{"formula": "hydroxylated (101) face of α-cristobalite (SiO2) bearing 4.9 Q³ silanols per nm²", "case": "etch step (*NH)2(*O)SiF + HCl(g) → (*NH)2SiClF + *OH (HCl breaking the Si-O back bond; NH in place of two of the site's O neighbours), simulation box with 1.63 nm² in-plane area", "xc": "r²SCAN+rVV10", "remark": "so low a frequency is only rough", "lower bound on the transition state's imaginary frequency [cm-1]": 177}